| compound | symmetry | case | functional | remark | result |
|---|---|---|---|---|---|
| HfTiNbVO8 | Cm | - | PBEsol | - | density 5.609 g/cm³; mean distance to the nearest neighbour 1.963 Å; lattice constant a 10.57 Å; lattice constant b 3.879 Å; lattice constant c 7.737 Å; β of the conventional cell 111.6 ° |
| InAlN$_{2}$ | P3m1 | (11-20) surface plane, 9.9 Å film | PBE | doubtful: it includes the strain energy of another functional's geometry | surface energy 1.26 J/m2 |
| Pt$_{2}$GeSi | Pmc2$_{1}$ | - | AM05 | doubtful: it includes the strain energy of another functional's geometry | formation energy -0.61 eV/atom |
| antimony triiodide (SbI$_{3}$) | P-31m | neutral I vacancy, 24-atom cell | PBE+D3(BJ) | - | net spin moment of the cell 0.979 μB; largest spin moment on one atom 0.119 μB |